Calculations on LiSr2AgP2 [P-6m2, no. 187] with DFT-PBEsol yield a CBM effective mass of 0.40 m0.

Calculations on Y2ScAlN4 [Pmmm] with DFT-r2SCAN (remark: doubtful) yield a CBM effective mass of 0.28 m0.

Calculations on ordered Sc0.4Al0.6N [Imm2, no. 44] with DFT-r2SCAN (remark: doubtful) yield a CBM effective mass of 0.84 m0.

With r2SCAN+D3(BJ), we obtain for InGa2TeSSe [Cm] a CBM effective mass of 0.26 m0.